| Formula | Symmetry | Case | Theory | Remark | Result |
|---|---|---|---|---|---|
| Cu2MoCl6 | #148 | two-dimensional structure, 2 layers | MS-B86bl | - | computed bandgap 0.0 eV |
| Ti4Nb2Mo(001) | #2 | 12.1 Å film | PBEsol | - | D(E) averaged from about 0.2 eV below to about 0.2 eV above EF 1.445 states/eV per atom |
| Ta3Mo(001) | #74 | 9.2 Å film | PBEsol | doubtful | D(E) averaged from about 0.2 eV below to about 0.2 eV above EF 1.110 states/eV per atom |
| HfNi6Ge6 | P6/mmm | (10-11) surface, 7.6 Å film | PET-OMat-S (machine-learned potential) | - | surface formation energy 1.1 J m⁻² |
| TiSn3S8 | #156 | arsenic substitutional on sulfur (site 6 of 8), 1 in 24 | LDA | doubtful: the moment doesn't fit the electron count, so bands are partly filled on this k-mesh | net spin magnetisation per cell 0.749 Bohr magnetons; maximum atom-resolved spin moment 0.269 Bohr magnetons |
| Pd8Au2Te(100) | #12 | 13.7 Å film | r²SCAN+SOC | - | vacuum work function 5.1 eV |
| scheelite ErCrO4(001) | - | 5.6 Å film | PBEsol | - | mean nearest-neighbour distance 1.773 Å; separation of the film's two opposite outermost atomic planes 4.597 Å; shortest nearest-neighbor distance 1.653 Å |
| MgCd4Se5 | I-4 | (100) surface, 4.8 Å film | BEEF-vdW | - | VBM depth below vacuum 6.0 eV |
| Ga3Al3AsSb5 | Pm | Sn substituting for Ga (site 1 of 3), 1 in 6 | MACE-MPA-0 (machine-learned potential) | - | substitution energy 0.5 eV |
| β-distrontium silicate | #14 | - | PBE0 | - | computed widest DOS gap near the Fermi level EF 7.062 eV; computed E_LUMO − E_HOMO 7.062 eV |
| Ir3Zn(100) | #139 | 5.7 Å film | HSE06 | - | vacuum work function 5.4 eV |
| Y2ZnSb4 | #115 | bismuth substitutional on antimony (site 3 of 3), 1 in 16 | r2SCAN | - | lattice parameter a 4.292 Å; lattice parameter c 10.08 Å; mean dopant–neighbour distance over the 2 closest atoms 2.728 Å; change in average atomic volume 0.463 % |